Simulation summary

PBEsol+DMFT at 600 K gives monoclinic CrC2O4 (space group C2/m) (double counting: following, kelvin: 600) a magnetic-ion character at the poorer band edge in DMFT, set to 0 if gapless or if a wide band determines the gap of 3 % and a DMFT lasting moment m averaged over the Cr sites of 3.9 μB.
PBEsol+DMFT at 600 K with U = 5.8 eV predicts that orthorhombic CrThS3 (space group Pnma) (u: 5.8, double counting: following, kelvin: 600) has a magnetic-ion character at the poorer band edge in DMFT, set to 0 if gapless or if a wide band determines the gap of 53 %.
PBEsol+DMFT at 600 K predicts that tetragonal Cs3Co4Se4Cl2 (space group I4/mmm) (double counting: following, kelvin: 600) has a magnetic-ion character at the poorer band edge in DMFT, set to 0 if gapless or if a wide band determines the gap of 0.0 %.
PBEsol+DMFT at 600 K with J = 0.2 eV gives tetragonal Na3CrO4 (space group I-42m) (j: 0.2, double counting: following, kelvin: 600) a magnetic-ion character at the poorer band edge in DMFT, set to 0 if gapless or if a wide band determines the gap of 0.0 %.